Computed values

compound, system, theory, remark, result
gaseous trichlorooxovanadium (VOCl3), "Cl atom (bonded to V; one of 3 alike), free gas-phase molecule", all-electron r2SCAN ΔSCF on r2SCAN+rVV10 geometries, "its lab check passed, but lacked some of these elements", core-level Cl 2p3/2 binding-energy shift (relative to Cl bonded to H in gaseous HCl) -1.14 eV
"Si(111)-2×2 with adatoms plus rest atoms, clean", "Cl atom (in CH3AlCl; bonded to Al, and to Si of the surface) of reacted AlMe2Cl (split into CH3AlCl (on Si) and CH3 (on Si)), areal coverage of 0.65 per square nanometer", PBEsol ΔSCF on r2SCAN+rVV10 geometries, not checked against measurements; the real surface's full reconstruction is left out; other products may be lower, core-level Cl 2p3/2 binding-energy shift (relative to Cl bonded to Al in gaseous AlMe2Cl) -0.74 eV
monoclinic HfO2(001) hydroxylated to 7.6 bridged OH groups/nm², "Cl atom (bonded to Mo) of intact adsorbed MoO2Cl2, areal coverage of 0.95 per square nanometer", PBEsol ΔSCF on r2SCAN+rVV10 geometries, not checked against measurements, core-level Cl 2p3/2 binding-energy shift (relative to Cl bonded to Mo in gaseous MoO2Cl2) -2.30 eV
α-cristobalite SiO2(101) surface with 4.9 single silanol groups per nm², "Cl atom (bonded to Al; accepting 2 H bonds from O) of intact adsorbed AlEt2Cl, areal coverage of 0.61 per square nanometer", PBEsol ΔSCF on r2SCAN+rVV10 geometries, not checked against measurements, core-level Cl 2p3/2 binding-energy shift (relative to Cl bonded to Al in gaseous AlEt2Cl) -0.65 eV